| formula | symmetry | case | method | remark | result |
|---|---|---|---|---|---|
| TiP$_{2}$S$_{6}$ | R3 | neutral titanium vacancy defect, 36-atom supercell | PBEsol+DMFT | - | largest lasting moment of a d shell in the paramagnet 0.000 μB; largest instantaneous moment of a d shell 1.451 μB |
| SrCaPtAu | - | (110) thin film, ca. 8 Å thick, outermost gold exchanged for copper | DFT (LDA) | doubtful: the k-mesh, or the interpolation on it, may be too coarse | work function 2.52 eV |
| Y$_{4}$CuZn$_{2}$Ga | R$\bar{3}$m | (11$\bar{2}$0)-oriented surface, d$_{slab}$ = 9.9 Å | DFT-PBEsol | - | work function 3.48 eV |
| ordered BiSbSe$_{1.5}$Te$_{1.5}$ | - | substitutional sulfur on the selenium site (3-fold site) in a sheet, substitution level 1/6 | LAK | doubtful: it includes the strain energy of another functional's geometry | substitution energy 0.00 eV |
| ordered Mg$_{0.25}$Cd$_{0.25}$Zn$_{0.5}$Se$_{0.25}$S$_{0.75}$ | Cm | - | GW (G0W0@PBEsol) | - | calculated band gap 2.20 eV |
| ordered In$_{0.2}$Ga$_{0.8}$As$_{0.8}$Sb$_{0.2}$ | Imm2 | (100)-oriented surface, d$_{slab}$ = 8.3 Å | optB88-vdW | - | ionization energy 4.79 eV |
| V$_{6}$MnIn | Pm$\bar{3}$ | neutral antisite vanadium on the indium sublattice, 32-atom supercell | DFT-PBEsol | - | density of states within about 0.4 eV of the Fermi level 0.994 states/eV per atom |
| SrW$_{2}$O$_{6}$ | C2/m | (010)-oriented surface, d$_{slab}$ = 13.2 Å | v2-sregTM | - | electron affinity 4.46 eV |